* beryllium chromate (BeCrO4) [No. 82]: r²SCAN+U mass density 2.34 g/cm³, energy above the convex hull of competing phases 16 meV per atom